Simulation summary

HSE06 gives Ba5SeS3Te [Cm] a calculated electronic band gap of 2.73 eV.
PBEsol+DMFT predicts that the Ni₅SnAs₂(001) surface [Immm, orthorhombic] (t_film = 16.7 Å) has a largest screened d-shell local moment in the paramagnetic phase of 0.072 μB, a maximum equal-time d-shell moment of 0.995 μB and an effective mass enhancement of 1.359.
r2SCAN gives As substituting for S (site 1 of 3) in Cd₅Zn₃S₃Se₅ [P3m1, trigonal] (substituted fraction x = 1/9) a ΔE_sub of 2.25 eV.
HSE06 gives the Mg₄Pd₅Au(110) surface [P4/mmm, tetragonal] (t_film = 9.1 Å) (remark: doubtful: it includes the strain energy of another functional's geometry) an E_surf of 1.10 J m-2.
rev-vdW-DF2 predicts that SrZn₂Ge₂ [P4/nmm, tetragonal] has a N(E) within ~0.2 eV of E_F of 0.250 states/eV per atom.
r2SCAN predicts that Fe8In [C2/m] has an average volume per atom of 12.8 Å3/atom.
LDA gives TlInTe [Cmc2₁, orthorhombic] a calculated electronic band gap of 0.00 eV.
PBEsol gives a neutral H interstitial in Cd₄FeOSe₄ [I4̄, tetragonal] (30-atom cell, chemical potentials of the pure elements) a formation energy E_f of 0.14 eV.
PET-OMAD-S (machine-learned potential) gives Cu₃AgSn₂S₄Se₂ [P1, triclinic] an average volume per atom of 21.5 Å3/atom.
PBEsol predicts that the neutral Nb vacancy in NbMoSi [Pnma, orthorhombic] (supercell of 24 atoms) has a N(E) within ~0.4 eV of E_F of 0.614 states/eV per atom.
PBEsol predicts that ZrIrSi [Pnma, orthorhombic] has a N(E) within ~0.4 eV of E_F of 0.531 states/eV per atom.
LDA gives Pb substituting for Ga (site 3 of 3) in Ba₂MgGa₄Al₃ [C222, orthorhombic] (substituted fraction x = 1/12) (remark: doubtful: it includes the strain energy of another functional's geometry) a ΔE_sub of 0.31 eV.
r2SCAN predicts that the neutral Bi vacancy in Ti₆Bi₂As [P31m, trigonal] (supercell of 27 atoms) has an avg. 1NN radial relaxation around the defect (+ outward, − inward) of -0.078 Å and a largest host-atom relaxation distance of 0.271 Å.
HSE06 gives the Ca₃Ag₂(100) surface [P4/mbm, tetragonal] (t_film = 12.0 Å) an E_vac − E_F of 2.93 eV.
optB86b-vdW gives SrCaMg₈Ge₆ [I4/mmm, tetragonal] (remark: doubtful: it includes the strain energy of another functional's geometry) a formation energy from the elements of -0.41 eV per atom.
PET-OMAD-S+D3(BJ) (machine-learned potential) gives Al₄SnSiSe₂ [I4̄, tetragonal] a formation energy from the elements of -0.16 eV per atom.
DD-r2SCANH predicts that CaCu₃Sn₄O₁₂ [Im3̄, cubic] has a calculated maximum gap around the Fermi energy of 3.702 eV, a calculated energy of the lowest unoccupied state relative to the highest occupied state of 3.702 eV and a maximum site-projected spin moment of 0.725 μB.
r2SCAN predicts that Ru substituting for Ti in TiPdGe [P31m, trigonal] (substituted fraction x = 1/9) has a length of lattice vector a of 6.548 Å, a c-axis lattice parameter of 3.745 Å, an average distance from the dopant site to its 11 nearest neighbors of 2.836 Å and a lattice volume change on a per-atom basis of -0.727 %.
HISS predicts that La2Pt3NiIn2 [P3m1] has a N(E) within ~0.2 eV of E_F of 0.393 states/eV per atom.
HSE06 gives the neutral In vacancy in Y₂InAlN₄ [Pm, monoclinic] (supercell of 32 atoms) (remark: doubtful) a calculated maximum gap around the Fermi energy of 0.958 eV.
r2SCAN gives Ag substituting for Au in Sr2CoAuN [P4/mmm] (1 in 6) a ΔE_sub of 1.09 eV.
PBEsol gives Ga2TeSe2 [P1] a formation energy from the elements of -0.46 eV per atom.
LDA gives the (100) surface of CsAgCl2 [P4/nmm] (5.0 Å film) an electron affinity of 2.83 eV.
PET-MAD-S 1.6 (machine-learned potential) gives the (001) facet of marrite (AgPbAsS₃) (t_film = 10.8 Å) an E_surf of 0.25 J m-2.
vdW-DF2 gives the (100) surface of SrGaN [P4/nmm] (13.2 Å film) a N(E) within ~0.2 eV of E_F of 0.155 states/eV per atom.
PBEsol gives Sn substituting for Mg (site 2 of 3) in Mg₇In [P6̄m2, hexagonal] (1.59% Sn doping) a N(E) within ~0.4 eV of E_F of 0.423 states/eV per atom.
HSE06 predicts that a sheet of CoTe [P4/nmm] (3 layers) has a N(E) within ~0.2 eV of E_F of 0.730 states/eV per atom.
r2SCAN predicts that Se substituting for C (site 1 of 7) in 21R-SiC [R3m, rhombohedral] (14.3% Se doping) has an average distance from the dopant site to its 4 nearest neighbors of 2.876 Å and a lattice volume change on a per-atom basis of 17.90 %.
r2SCAN gives the Pb₃SnSe₃Te(110) surface [P4mm, tetragonal] (t_film = 9.4 Å) a calculated electronic band gap of 0.47 eV.
r2SCAN gives the neutral S vacancy (site 1 of 6) in NbWS₃Se [P3m1, trigonal] (supercell of 48 atoms) a N(E) within ~0.4 eV of E_F of 0.392 states/eV per atom.
r2SCAN predicts that the SnZrS₃(010) surface [Pnma, orthorhombic] (t_film = 7.4 Å) has an electron affinity of 4.38 eV.
r2SCAN gives the IrCoAl₂(110) surface [P4/mmm, tetragonal] (t_film = 8.3 Å) a N(E) within ~0.2 eV of E_F of 0.411 states/eV per atom, an electron spin polarization in an energy window around E_F of -21.26 % and a maximum site-projected spin moment of 1.205 μB.